Ba2Ir2Al7Ga (P2/m) by MACE-MPA-0 (machine-learned potential) → Voigt–Reuss–Hill shear modulus 32.89 GPa, Hill Young's modulus E_H 84.72 GPa, isotropic Poisson ratio (VRH) 0.288, longitudinal wave speed c_L in a polycrystal 4.361 km s⁻¹, shear sound speed (polycrystalline) 2.380 km s⁻¹, Debye temperature derived from elastic moduli 282.6 K
Pb₅GeSe₃S₃ (P4/mmm), keeping the Pb₅SnSe₃S₃ lattice by DFT (PBEsol) → Voigt–Reuss–Hill shear modulus 29.81 GPa, Hill Young's modulus E_H 74.87 GPa, elastic stiffness constant C11 92.35 GPa, elastic stiffness constant C12 51.57 GPa, elastic stiffness constant C13 12.14 GPa, elastic stiffness constant C33 124.1 GPa
SeOI2 (Pmmn) by DFT-LDA → Voigt–Reuss–Hill shear modulus 15.44 GPa, Hill Young's modulus E_H 38.77 GPa, isotropic Poisson ratio (VRH) 0.256
Sc₂S₂Se (Immm) by PET-MAD-S 1.6 (machine-learned potential) → Voigt–Reuss–Hill shear modulus 38.45 GPa, Hill Young's modulus E_H 93.94 GPa, isotropic Poisson ratio (VRH) 0.222, longitudinal wave speed c_L in a polycrystal 5.638 km s⁻¹, shear sound speed (polycrystalline) 3.372 km s⁻¹, Debye temperature derived from elastic moduli 391.3 K
Zn₂PbTe₄ (I4̄2m) by PET-OMAD-S (machine-learned potential) → Voigt–Reuss–Hill shear modulus 15.16 GPa, Hill Young's modulus E_H 39.59 GPa, elastic stiffness constant C11 54.83 GPa, elastic stiffness constant C12 35.22 GPa, elastic stiffness constant C13 26.75 GPa, elastic stiffness constant C33 34.49 GPa
Fe₅Ge (P4/mmm) by PET-OMat-S (machine-learned potential) → Voigt–Reuss–Hill shear modulus 60.23 GPa, Hill Young's modulus E_H 157.1 GPa, elastic stiffness constant C11 163.7 GPa, elastic stiffness constant C12 97.69 GPa, elastic stiffness constant C13 119.4 GPa, elastic stiffness constant C33 233.8 GPa
TlYbBr₃ (Pm3̄m), keeping the CsYbBr₃ lattice by r2SCAN meta-GGA (remark: 4f levels left out) → Voigt–Reuss–Hill shear modulus 11.59 GPa, Hill Young's modulus E_H 29.65 GPa, elastic stiffness constant C11 52.24 GPa, elastic stiffness constant C12 7.49 GPa, elastic stiffness constant C44 7.22 GPa
Ti₄MnPd₃ (P4/mmm) by PET-OMat-S (machine-learned potential) → Voigt–Reuss–Hill shear modulus 44.02 GPa, Hill Young's modulus E_H 120.4 GPa, elastic stiffness constant C11 204.7 GPa, elastic stiffness constant C12 110.6 GPa, elastic stiffness constant C13 134.5 GPa, elastic stiffness constant C33 196.0 GPa
Fr₂TiH₆ (P3̄m1), keeping the Fr₂HfH₆ lattice by PET-MAD-S 1.6+D3(BJ) (machine-learned potential) → Voigt–Reuss–Hill shear modulus 5.87 GPa, Hill Young's modulus E_H 13.46 GPa, elastic stiffness constant C11 21.18 GPa, elastic stiffness constant C12 5.26 GPa, elastic stiffness constant C13 3.08 GPa, elastic stiffness constant C33 5.25 GPa
Na₂LaYS₄ (I4̄m2) by PET-MAD-S 1.6 (machine-learned potential) → Voigt–Reuss–Hill shear modulus 32.78 GPa, Hill Young's modulus E_H 80.91 GPa, elastic stiffness constant C11 131.6 GPa, elastic stiffness constant C12 28.54 GPa, elastic stiffness constant C13 23.73 GPa, elastic stiffness constant C33 66.00 GPa
ZrPd8 (I4/mmm) by EAM (force field) → Voigt–Reuss–Hill shear modulus 34.54 GPa, Hill Young's modulus E_H 96.33 GPa, elastic stiffness constant C11 215.4 GPa, elastic stiffness constant C12 104.7 GPa, elastic stiffness constant C13 140.0 GPa, elastic stiffness constant C33 172.3 GPa
MnRhNiZn (Pmmm) by DFT (PBEsol) → Voigt–Reuss–Hill shear modulus 72.25 GPa, Hill Young's modulus E_H 192.2 GPa, isotropic Poisson ratio (VRH) 0.330, longitudinal wave speed c_L in a polycrystal 5.508 km s⁻¹, shear sound speed (polycrystalline) 2.774 km s⁻¹, Debye temperature derived from elastic moduli 399.4 K
Fe₂Mn (Cmcm) by PET-OMat-S (machine-learned potential) → Voigt–Reuss–Hill shear modulus 75.34 GPa, Hill Young's modulus E_H 189.9 GPa, isotropic Poisson ratio (VRH) 0.260, longitudinal wave speed c_L in a polycrystal 5.307 km s⁻¹, shear sound speed (polycrystalline) 3.022 km s⁻¹, Debye temperature derived from elastic moduli 447.2 K
Ba₂GaNbO₆ (Fm3̄m) by DFT (PBEsol) → Voigt–Reuss–Hill shear modulus 90.37 GPa, Hill Young's modulus E_H 229.6 GPa, isotropic Poisson ratio (VRH) 0.271, longitudinal wave speed c_L in a polycrystal 6.476 km s⁻¹, shear sound speed (polycrystalline) 3.632 km s⁻¹
Sr₂Ni₄Si₃ (I4̄m2) by PET-OMat-S (machine-learned potential) → Voigt–Reuss–Hill shear modulus 36.09 GPa, Hill Young's modulus E_H 95.00 GPa, elastic stiffness constant C11 135.0 GPa, elastic stiffness constant C12 47.33 GPa, elastic stiffness constant C13 69.59 GPa, elastic stiffness constant C33 135.8 GPa
SrGa₂ (P6/mmm) by PET-OMAD-S (machine-learned potential) → Voigt–Reuss–Hill shear modulus 27.08 GPa, Hill Young's modulus E_H 66.21 GPa, elastic stiffness constant C11 96.20 GPa, elastic stiffness constant C12 25.75 GPa, elastic stiffness constant C13 22.67 GPa, elastic stiffness constant C33 46.12 GPa
Co₄Cu₃ (R3̄m) by SevenNet-l3i5 (machine-learned potential) → Voigt–Reuss–Hill shear modulus 63.86 GPa, Hill Young's modulus E_H 173.8 GPa, elastic stiffness constant C11 300.2 GPa, elastic stiffness constant C12 157.2 GPa, elastic stiffness constant C13 142.4 GPa, elastic stiffness constant C33 394.8 GPa
TeS₂ (P2₁2₁2₁) by rev-vdW-DF2 → Voigt–Reuss–Hill shear modulus 10.38 GPa, Hill Young's modulus E_H 25.78 GPa, isotropic Poisson ratio (VRH) 0.242
FeOF (P4₁2₁2) by DFT (PBEsol) (remark: not the ground state; doubtful) → Voigt–Reuss–Hill shear modulus 57.59 GPa, Hill Young's modulus E_H 142.8 GPa, elastic stiffness constant C11 134.0 GPa, elastic stiffness constant C12 66.08 GPa, elastic stiffness constant C13 65.93 GPa, elastic stiffness constant C33 164.4 GPa
ordered PbGe₀.₂₅Si₁.₇₅ (P3m1) by PET-OMat-S (machine-learned potential) → Voigt–Reuss–Hill shear modulus 9.53 GPa, Hill Young's modulus E_H 26.70 GPa, elastic stiffness constant C11 69.97 GPa, elastic stiffness constant C12 28.33 GPa, elastic stiffness constant C13 34.45 GPa, elastic stiffness constant C33 67.23 GPa
LaAuAg (I4mm) by MACE-MPA-0 (machine-learned potential) → Voigt–Reuss–Hill shear modulus 10.06 GPa, Hill Young's modulus E_H 28.65 GPa, elastic stiffness constant C11 76.30 GPa, elastic stiffness constant C12 42.36 GPa, elastic stiffness constant C13 56.00 GPa, elastic stiffness constant C33 123.8 GPa
InB₄P₂As₃ (Imm2) by GFN1-xTB (tight binding) (remark: doubtful: it relaxed to a cell whose proportions differ from the given one's by over 8%) → Voigt–Reuss–Hill shear modulus 79.23 GPa, Hill Young's modulus E_H 194.0 GPa, isotropic Poisson ratio (VRH) 0.224, Vickers hardness predicted by an empirical model 11.96 GPa, longitudinal wave speed c_L in a polycrystal 6.552 km s⁻¹, shear sound speed (polycrystalline) 3.906 km s⁻¹
Pd7Cu (I4/mmm), on the lattice of Ag7Cu by SevenNet-l3i5 (machine-learned potential) → Voigt–Reuss–Hill shear modulus 20.95 GPa, Hill Young's modulus E_H 56.35 GPa, elastic stiffness constant C11 74.00 GPa, elastic stiffness constant C12 53.71 GPa, elastic stiffness constant C13 53.40 GPa, elastic stiffness constant C33 76.33 GPa
KCuF₆ (R3̄) by PET-MAD-S 1.6 (machine-learned potential) → Voigt–Reuss–Hill shear modulus 7.63 GPa, Hill Young's modulus E_H 20.69 GPa, elastic stiffness constant C11 42.01 GPa, elastic stiffness constant C12 16.86 GPa, elastic stiffness constant C13 12.29 GPa, elastic stiffness constant C33 48.71 GPa